## cubic ZrPdSn (F-43m)
DFT (r2SCAN) results
calculated spin-orbit-corrected direct band-gap energy: 1.18 eV

## orthorhombic LaAu2Zn5 (Immm)
DFT (r2SCAN) results
C44: 12.8 GPa
C55: 36.6 GPa
C66: 36.7 GPa

## α-LiUO2(AsO4)
DFT (r2SCAN) results
average Li Bader charge: 0.92 e
average U Bader charge: 3.09 e
average As Bader charge: 2.86 e
average O Bader charge: -1.14 e

## tetragonal Ni7GeSb2P2 (I4/mmm)
DFT (r2SCAN) results
imaginary part of the dielectric constant due to interband transitions at 0.5 eV: 61
imaginary part of the dielectric constant due to interband transitions at 0.75 eV: 55
imaginary part of the dielectric constant due to interband transitions at 1 eV: 40
imaginary part of the dielectric constant due to interband transitions at 1.25 eV: 51
imaginary part of the dielectric constant due to interband transitions at 1.5 eV: 41
imaginary part of the dielectric constant due to interband transitions at 2 eV: 21

## hexagonal Ce3CuSnS7 (P6_3)
hybrid DFT (HSE06) results
calculated band-gap energy: 2.77 eV

## tetragonal Ta5Cr4Rh (P4/mmm)
DFT (r2SCAN) results
calculated band-gap energy: 0.00 eV

## orthorhombic FrCeZnTe3 (Cmcm)
r2SCAN+rVV10 results
cerium 5d occupation number per atom: 1.9
cerium 4f occupation number per atom: 1.3
normalized first moment of the occupied Ce 4f projected density of states about the VBM: -0.18 eV
zinc 3d occupation number per atom: 10
normalized first moment of the occupied Zn 3d projected density of states about the VBM: -7.44 eV
tellurium 5s occupation number per atom: 1.8

## C12H8F3N3O (P-1)
r2SCAN+rVV10 results
splitting of the top two valence bands: 0.00 eV

## La2MgAg4Sn3 (P-4m2)
DFT (r2SCAN) results
imaginary part of the dielectric constant due to interband transitions at 0.5 eV: 53
imaginary part of the dielectric constant due to interband transitions at 0.75 eV: 41
imaginary part of the dielectric constant due to interband transitions at 1 eV: 25
imaginary part of the dielectric constant due to interband transitions at 1.25 eV: 19
imaginary part of the dielectric constant due to interband transitions at 1.5 eV: 18
imaginary part of the dielectric constant due to interband transitions at 2 eV: 18

## hexagonal KAl3Ge2O9 (P6_3/mmc)
hybrid DFT (HSE06) results
calculated band-gap energy: 5.79 eV

## CsUTaO6 (Imma)
r2SCAN shifted to the HSE06 gap+SOC results
n (E ∥ a, λ = 589 nm): 2.08
index of refraction for b-polarized light (589 nm): 2.06
refractive index along the c axis at 589 nm: 2.05

## tetragonal FrInPb (P4/nmm)
DFT (r2SCAN) results
average Fr Bader charge: 0.63 e
average In Bader charge: 0.02 e
average Pb Bader charge: -0.65 e

## monoclinic C14H12N2NiO4 (P2_1/c)
r2SCAN+rVV10 shifted to the HSE06 gap results
photon energy at which the direct absorption coefficient reaches 1 μm⁻¹: 3.46 eV
calculated E_onset − E_g: 0.23 eV
photon energy at which the direct absorption coefficient reaches 10 μm⁻¹: 3.51 eV
α at 589 nm (direct transitions only): 0.00 per μm
photovoltaic efficiency limit of a 0.5 μm film from direct optical transitions: 1.8 %

## Sc2Hf2Sn2N (I4/mmm)
DFT (r2SCAN) results
bulk elastic modulus: 107 GPa

## monoclinic ordered LaSn0.5Ge0.5 (P2_1/m)
DFT (r2SCAN) results
ρλ along the worst axis: 93.1 ×10⁻¹⁶ Ω m²

## Ca2NiCu3Sb4 (P-4m2)
DFT (r2SCAN) results
N(E_F): 0.39 per eV per atom